crystal  symmetry  case  expt.  functional  rigidity modulus [GPa]  Young's modulus [GPa]
hexagonal Ru5Sm  P6/mmm, no. 191  -  -  DFT-PBE  42.1  118
orthorhombic SnBiBaTlTe5  Cmc21, no. 36  -  -  r2SCAN+rVV10  14.5  37
monoclinic Zn4CuAs3  Cm, no. 8  -  -  r2SCAN+rVV10  28  73
trigonal UAg2Cl6  P321, no. 150  -  -  r2SCAN+rVV10  11.4  31.5
tetragonal Ga2TlKRb  I4/mmm, no. 139  -  -  DFT-r2SCAN  14  35
rhombohedral Zr3B4H3  R-3m, no. 166  -  -  DFT-PBE  148  360
pre-perovskite PbTiO3  I4/m  -  PbTiO3 (P4mm): Young's modulus 81 GPa (298 K)  r2SCAN+rVV10  46  114
hexagonal IrLiB  P63/mmc, no. 194  spin-paired calculation  -  DFT-r2SCAN  29  80
tetragonal PuRbO3  I4/mcm, no. 140  -  -  DFT-r2SCAN  60  146
orthorhombic SnAuCu2  Pmmn, no. 59  -  -  DFT-r2SCAN  30  83
hexagonal HgCoZr6Se  P-6, no. 174  -  -  DFT-r2SCAN  48  127
double perovskite WNiCa2O6  -  -  -  r2SCAN+U  79  204
rhombohedral Be4NiB  R3m, no. 160  -  -  DFT-r2SCAN  177  399
cubic CoV  Pm-3m, no. 221  -  -  DFT-r2SCAN  106  272
hexagonal CrMgB4  P6/mmm, no. 191  spin-paired calculation  -  DFT-r2SCAN  173  405
BaPdPtSb2  I4/mmm  -  -  DFT-r2SCAN  34  91
tetragonal BiPbIr2Hf2  P-4m2, no. 115  -  -  DFT-r2SCAN  43  118
hexagonal SnRhY  P-62m, no. 189  -  -  r2SCAN+rVV10  46  122
hexagonal Ru3YB2  P6/mmm, no. 191  -  -  DFT-PBE  107  278
MnAlF5  Cmcm  -  -  r2SCAN+U  41  109
BeFe2O4  Fd-3m  -  -  DFT-r2SCAN  109  275
tetragonal CuMoSi2  P4/nmm, no. 129  -  -  DFT-r2SCAN  80  209
dolomite CaMg(CO3)2  R-3  -  shear modulus 45 GPa (dolomite), Young's modulus 116.6 GPa (dolomite)  DFT-r2SCAN  48  123
hexagonal Al3ZnSc2  P63/mmc, no. 194  -  -  DFT-r2SCAN  67  162